Formula, System, Functional, Remark, Result
NH₂ on the (321) surface of molybdenum precovered with 2.7 CH₂CHCH₂ species per nm², surface cell area 1.11 nm², r²SCAN+rVV10//rev-vdW-DF2, the same calculation in rev-vdW-DF2 missed its lab check on clean surfaces, formation energy (against NH3(g) and H2(g)) -1.46 eV; change in adsorption energy from the clean surface (positive if weaker) 0.41 eV
a-InGaZnO (In:Ga:Zn = 5:1:3), "Zn atom (neighbours O at 1.91, 1.98, 1.99 and 2.32 Å; nearest metal Ga at 2.91 Å; 4.74 Å from the defect) at an O vacancy with one H 2.4 Å away (charge 0; as H on metal; the missing O was bonded to 2 In, 1 Ga and 1 Zn; the metals nearest to the vacant site are In at 2.0 Å, In at 2.0 Å, In at 2.6 Å, In at 3.3 Å and Ga at 3.5 Å)", r²SCAN, a learned potential made the glass; the structure isn't a minimum in HSE06; it may ionize in a larger cell; this form is never the stable one in HSE06, net s spin on the atom (in its PAW sphere) 0.009 electrons; net p spin on the atom (in its PAW sphere) 0.004 electrons; net d spin on the atom (in its PAW sphere) -0.001 electrons
amorphous In-Ga-Zn oxide (In:Ga:Zn = 1:3:6), "Zn atom (bonded to 4 O; to 5 O without the defect; 2.14 Å from the defect) at an O vacancy (charge +2; the missing O was bonded to 1 Ga and 3 Zn; nearest metals Ga at 2.0 Å, Zn at 2.1 Å, Zn at 2.7 Å, Zn at 2.8 Å and Ga at 3.4 Å)", LAK on r²SCAN geometries, "such values missed their lab check; a learned potential made the glass; the sign means little, as η is near 1", quadrupole coupling C_Q of ⁶⁷Zn 36.8 MHz
amorphous Ga-Zn oxide (Ga:Zn = 1:1), "O atom (bonded to 1 Ga and 2 Zn at 1.79 to 2.01 Å), defect-free, quenched sample 6", HSE06 on r²SCAN geometries, "such values missed their lab check; a learned potential made the glass; the sign means little, as η is near 1", quadrupole coupling C_Q of ¹⁷O 4.80 MHz
amorphous Ga₂O₃ (a-Ga₂O₃), "Ga atom (bonded to 4 O; 3.98 Å from the defect) at an O vacancy (charge 0; the missing O was bonded to 3 Ga; nearest metals Ga at 1.6 Å, Ga at 1.8 Å, Ga at 2.1 Å, Ga at 3.1 Å and Ga at 3.3 Å)", r²SCAN, not checked against measurements; a learned potential made the glass; with the core hole its sign may differ, initial-state Ga 1s binding-energy shift (relative to its element's mean in the defect-free film) 0.11 eV; initial-state Ga 1s binding-energy shift (relative to the same atom without the defect) 0.17 eV
reaction of the silicon oxynitride model cluster Si(OSiH₃)(NH₂)₂-NHSiH₃ with aqueous H₂PO₄⁻ to break the Si–N bond, "extra explicit waters: 3, etchant: 1 M, mechanism: associative", ωB97M-V/SMD//B3LYP-D4, this method missed its lab check, Gibbs energy of the product complex relative to the separated reactants (25 °C) -24.9 kJ/mol
baddeleyite-type HfO₂, "(Sn_Hf + Nb_Hf) complex, charge 0, spin 1/2, about C1 symmetry, nucleus: Hf with 7 O at 2.05 to 2.25 Å, 3.4 Å from the atom with the most spin", DD-PBE0 on HSE06 geometries, -, net spin on the atom (in its Voronoi cell) 0.007 electrons
Si3N4 on Si(001), Si atom (bonded to 1 H at 1.50 Å and 3 N at 1.67 to 1.74 Å; bonded to the added H; 1.8 Å into the amorphous Si3N4 from the interface) at an N vacancy with added H (charge 0; 0.3 Å into the amorphous Si3N4 from the interface) in a stack, r²SCAN ΔSCF on HSE06 geometries, atoms' shifts narrowly missed their lab check; one small model of the interface; atoms move off their sites; the frozen core made Si's shifts 12% too large in test molecules, core-level Si 2p binding-energy shift (relative to the same atom without the defect) -0.58 eV